r2SCAN+SOC run on tetragonal La3Ga4Cl (space group I4/mcm) (remark: The undoped crystal's own electrons and holes change the coefficient by 10 μV/K or more up to 10²¹ per cm³ at 300 K, up to 10²¹ at 600 K and up to 10²¹ at 900 K, and the second set's often at heavier doping and lower temperature too. Those values, of which some even have their sign reversed, hang on the overlap, and on giving electrons and holes the same relaxation time. r2SCAN can close a real gap. HSE06 gives these bands no gap) finished: intrinsic electron or hole concentration at 300 K = 9.8e+20 per cm³, intrinsic electron or hole concentration at 600 K = 1.1e+21 per cm³, intrinsic electron or hole concentration at 900 K = 1.2e+21 per cm³
r2SCAN+U and HSE06 run on monoclinic Bi4FeAl7O18 (space group P2) (remark: signs depend on the cell's orientation) finished: piezoelectric charge constant (d34) = 0.4 pC/N, piezoelectric charge constant (d36) = -0.6 pC/N
HSE06 run on monoclinic YMoN3 (space group C2/c) finished: high-frequency dielectric constant ε∞ = 6.70, index of refraction = 2.59, birefringence = 0.220, reflectivity below the band gap = 0.196, electronic polarisability = 11.6 Å³ per formula unit
r2SCAN run on MgZnSnSe4 (space group I-4) finished: powder d_eff = 33.9 pm/V, maximum SHG coefficient d for parallel pump and harmonic polarizations = 46.3 pm/V, Miller's delta = 0.236 pm/V
r2SCAN run on ErZnAsO (space group P4/nmm), at 300 K finished: κ_lat = 5.6 W/m·K, lattice thermal conductivity κ_pure of isotopically pure material = 5.6 W/m·K, lattice thermal conductivity at a grain size of 100 nm = 4.0 W/m·K, lattice thermal diffusivity (D_lat) = 2.5 mm²/s, heat capacity at constant volume (Cv) = 2.21 MJ/(m³ K), anharmonic phonon linewidth as a percentage of phonon frequency (weighted by heat capacity) = 2.5
r2SCAN+rVV10 run on AgMg2GaTe4 (space group I-42m), at 300 K finished: ω at 50% κph accumulation (100 nm grains) = 34 cm^-1, ω at 90% κph accumulation (100 nm grains) = 86 cm^-1
r2SCAN+SOC run on tetragonal Ca4BiAsO (space group I4mm), holes finished: Seebeck coefficient (1e+18 cm⁻³ doping, 600 K) = 493 μV/K, Seebeck coefficient (1e+19 cm⁻³ doping, 600 K) = 299 μV/K, Seebeck coefficient (1e+20 cm⁻³ doping, 600 K) = 133 μV/K, Seebeck coefficient (1e+21 cm⁻³ doping, 600 K) = 57 μV/K
HSE06+SOC run on tetragonal MgIn2SnAs4 (space group I-42m), holes finished: Seebeck coefficient (1e+18 cm⁻³ doping, 600 K) = 572 μV/K, Seebeck coefficient (1e+19 cm⁻³ doping, 600 K) = 376 μV/K, Seebeck coefficient (1e+20 cm⁻³ doping, 600 K) = 195 μV/K, Seebeck coefficient (1e+21 cm⁻³ doping, 600 K) = 80 μV/K
r2SCAN run on trigonal SrTiTeO6 (space group P312), temp. 300 K finished: ω at 50% κph accumulation (100 nm grains) = 75 cm^-1, ω at 90% κph accumulation (100 nm grains) = 222 cm^-1
r2SCAN run on cubic Y3Cu3Sb4 (space group I-43d) finished: orientationally averaged clamped-ion permittivity = 22.57
HSE06+SOC run on BaP10 (space group Cmc21), electrons finished: peak τ-scaled power factor σS²/τ at 300 K = 16 ×10¹⁰ W/(m K² s), peak τ-scaled power factor σS²/τ at 600 K = 28 ×10¹⁰ W/(m K² s), peak τ-scaled power factor σS²/τ at 900 K = 34 ×10¹⁰ W/(m K² s)
r2SCAN run on BeAl2O4 (space group Pnma) finished: specific heat cv at 298 K = 0.815 J/(g K)